Calculated properties

Calculations on the Ni atom at a Σ9 [1-10] asymmetric tilt boundary with (111)/(-1-15) boundary planes in fcc Cu (area per solute atom of 1.00 nm²) with r²SCAN (remark: not checked against measurements) yield a surface segregation energy from a substitutional site in bulk Cu, solute at its most stable site on either fracture surface (negative if bound) of 0.00 eV.